First-principles data

compound & space group & theory & calculated band gap [eV] \\
\hline
rhombohedral ordered Cd₀.₅Zn₀.₅Al₀.₅In₁.₅O₄ & No. 160 & r2SCAN+rVV10 & 1.52 \\